Calculated properties

| Compound | System | Theory | Remark | Result |
|---|---|---|---|---|
| bare (110) face of NiAl | reaction [C4H9S]* + MoO2Cl2 → Cl* + [C4H9S]MoO2Cl at a full inhibitor layer of butanethiol (bound by BuSH → C4H9S* + ½ H2; 6.5 per nm²), less one molecule per cell,, 0.92 nm² surface unit cell | r²SCAN+rVV10 | not checked against measurements; the reference layer relaxed to a lower form | reaction energy between isolated reactants and isolated products 0.24 eV |
| bare (100) face of TiN | reaction Co(CO)3(NO) → Co(CO)3* + NO* at a full inhibitor layer of butanethiol (bound by BuSH → C4H9S* + ½ H2; 5.6 per nm²), 1.78 nm² surface unit cell | r²SCAN+rVV10 | not checked against measurements; other bonds change too; the inhibitors move aside, over an unknown barrier; the reference layer relaxed to a lower form | ΔEr for forming the adsorbed products from the non-interacting reactants 1.83 eV |
| bare Cu(100) | reaction [C4H9S]* + Hf(NMe2)4 → NMe2* + [C4H9S]Hf(NMe2)3* (Hf(NMe2)4 = tetrakis(dimethylamido)hafnium) at a full inhibitor layer of butanethiol (bound by BuSH → C4H9S* + ½ H2; 5.9 per nm²), 1.01 nm² cell | rev-vdW-DF2//r²SCAN+rVV10 | not checked against measurements; a product has no bond to the surface, and might desorb; a surface atom is drawn up, over an unknown barrier | ΔEr for forming the adsorbed products from the non-interacting reactants 1.35 eV |
| a-HfO₂ (F coverage: 6.7 nm⁻²) | reaction Ru(tmm)(CO)3 → Ru(tmm)(CO)2* + CO (Ru(tmm)(CO)3 = tricarbonyl(trimethylenemethane)ruthenium), 1.19 nm² surface unit cell | rev-vdW-DF2//r²SCAN+rVV10 | not checked against measurements; one patch of a glass that a learned potential made; the slab has a lower form | ΔEr for forming the adsorbed products from the non-interacting reactants 0.87 eV; reaction energy between isolated reactants and isolated products 1.03 eV; E_des of the gaseous product 0.16 eV |
| bare W(110) surface | reaction MoO2Br2 → MoO2Br* + Br* at a full inhibitor layer of bis(dimethylamino)dimethylsilane (bound by SiMe2(NMe2)2 → SiC4H12N* + C2H6N*; 1.3 per nm²), less one molecule per cell,, 1.48 nm² surface unit cell | r²SCAN+rVV10 | not checked against measurements; other bonds change too | ΔEr for forming the adsorbed products from the non-interacting reactants -5.26 eV |
| Si(100)-(2×1), with one H on each dimer atom, carrying the product of MoOCl4 → MoOCl3* + Cl* (opening one of the surface's Si-Si bonds) | reaction MoCl3(μ-O)* + H2 → MoHCl2(μ-O)* + HCl, 1.18 nm² surface unit cell | optB88-vdW//r²SCAN+rVV10 | not checked against measurements; other bonds change too; the precursor's own reaction is doubtful | ΔEr for forming the adsorbed products from the non-interacting reactants 0.63 eV; E_des of the gaseous product 0.37 eV |
| bare Mo(110) surface | reaction CH3O3S* + H2 → MeSO3H + H* at a full inhibitor layer of methanesulfonic acid (bound by MeSO3H → CH3SO3* + ½ H2; 5.9 per nm²), 1.54 nm² surface unit cell | r²SCAN+rVV10 | this method missed its lab check on layers' densities and losses | ΔEr for forming the adsorbed products from the non-interacting reactants 0.12 eV; reaction energy between isolated reactants and isolated products 1.43 eV; E_des of the gaseous product 1.31 eV |
| amorphous MoO₃ with a surface OH density of 4.1 per nm², a proxy for native molybdenum oxide, with the product of O-H* + MoOF₄ → O-MoOF₃* + HF in place | reaction MoOF3* + H2 → MoHOF2* + HF, 1.46 nm² surface unit cell | r²SCAN+rVV10 | not checked against measurements; one patch of a glass that a learned potential made; the precursor's own reaction is doubtful | reaction energy between isolated reactants and isolated products 1.20 eV |
| a-SiO₂ slab with 4.1 surface OH per nm² | reaction O-[C3H9Si]* + Co(iPr-amd)2 → O-Co(iPr-amd)* + [C3H9Si]iPr-amd (Co(iPr-amd)2 = bis(N,N'-diisopropylacetamidinato)cobalt) at a full inhibitor layer of (dimethylamino)trimethylsilane (bound by SiMe3(NMe2) + H* → SiC3H9* + C2H7N; 2.8 per nm²), 1.45 nm² surface unit cell | ωB97M-V//r²SCAN+rVV10 | not checked against measurements; its electronic state is in doubt; one patch of a glass that a learned potential made; the slab has a lower form | reaction energy between isolated reactants and isolated products 1.61 eV |
| bare Ru(0001) | reaction HfCp(NMe2)3 → C11H22HfN3* + H* (by C-H scission; HfCp(NMe2)3 = (cyclopentadienyl)tris(dimethylamido)hafnium) at a full inhibitor layer of butyl(dimethylamino)dimethylsilane (bound by SiMe2(nBu)(NMe2) → SiC8H20N* + ½ H2; 1.9 per nm²), 1.57 nm² cell | optB88-vdW//r²SCAN+rVV10 | not checked against measurements; a product has no bond to the surface, and might desorb; the inhibitors move aside, over an unknown barrier | ΔEr for forming the adsorbed products from the non-interacting reactants -0.27 eV |
| disordered RuO2 layer on Ru(0001), with 3.8 OH per nm² (a model of ruthenium's native oxide) | reaction Ru(chd)(CO)3 → Ru(chd)(CO)2* + CO (Ru(chd)(CO)3 = tricarbonyl(1,3-cyclohexadiene)ruthenium), 1.57 nm² cell | r²SCAN+rVV10 | not checked against measurements; one patch of a glass that a learned potential made | overall reaction energy, separated reactants to separated products (annealed surface) -0.55 eV |
| GaN(0001) with 3/4 ML OH and 1/4 ML H₂O on the top-layer Ga atoms | reaction O-H* + MoO2Cl2 → O-MoO2Cl* + HCl, 1.05 nm² surface unit cell | optB88-vdW//r²SCAN+rVV10 | not checked against measurements; other bonds change too; the polar slab has an unscreened field; the slab has a lower form | ΔEr for forming the adsorbed products from the non-interacting reactants -0.54 eV; reaction energy between isolated reactants and isolated products -0.14 eV; E_des of the gaseous product 0.39 eV |
| H-passivated Ge(100)-2×1 with each dimer atom bonded to one H | reaction Ge-H* + MoO2Cl2 → Ge-MoO2Cl* + HCl, 1.28 nm² surface unit cell | HSE06-D3(BJ)//r²SCAN+rVV10 with a ωB97M-V cluster correction | not checked against measurements | ΔEr for forming the adsorbed products from the non-interacting reactants -0.07 eV; reaction energy between isolated reactants and isolated products 0.19 eV; E_des of the gaseous product 0.25 eV |
| native cobalt oxide, modelled as wurtzite CoO(0001) with 5.7 bridging OH/nm² | reaction O-H* + Si(nPr)(OMe)3 → O-Si(nPr)(OMe)2* + MeOH (Si(nPr)(OMe)3 = trimethoxy(propyl)silane), 1.40 nm² surface unit cell | rev-vdW-DF2//r²SCAN+rVV10 | not checked against measurements; this method nearly closes the oxide's gap | ΔEr for forming the adsorbed products from the non-interacting reactants -1.20 eV; reaction energy between isolated reactants and isolated products -0.63 eV; E_des of the gaseous product 0.57 eV |
| hydroxylated monoclinic ZrO2(-111), with 4.5 bridging OH per nm² | reaction Ru(acac)2(CO)2 → Ru(acac)2(CO)* + CO (Ru(acac)2(CO)2 = bis(acetylacetonato)dicarbonylruthenium), 1.33 nm² cell | HSE06-D3(BJ)//r²SCAN+rVV10 | not checked against measurements | ΔEr for forming the adsorbed products from the non-interacting reactants -1.03 eV; reaction energy between isolated reactants and isolated products -0.47 eV; overall reaction energy, separated reactants to separated products (annealed surface) -0.85 eV; E_des of the gaseous product 0.56 eV |
| a-Al₂O₃, 7.2 OH·nm⁻², with O-Ru(C₅H₅)* from ruthenocene (O-H* + RuCp2 → O-Ru(C₅H₅)* + CpH) | reaction Ru(C5H5)* + H2 → RuH* + CpH, 1.11 nm² surface unit cell | optB88-vdW//r²SCAN+rVV10 | not checked against measurements; one patch of a glass that a learned potential made; the slab has a lower form | ΔEr for forming the adsorbed products from the non-interacting reactants 0.28 eV; reaction energy between isolated reactants and isolated products 3.84 eV; overall reaction energy, separated reactants to separated products (annealed surface) 3.31 eV; E_des of the gaseous product 3.57 eV |